Simulation summary

r²SCAN gives SiO2(amorphous)/HfO2(largely crystalline) with a layer of 75% Lu–25% Sn mixed oxide (remark: a learned potential made the glass) a threshold shift of -0.332 V, an added thickness of 2.499 Å and an energy per cation from its crystalline oxide of 0.301 eV.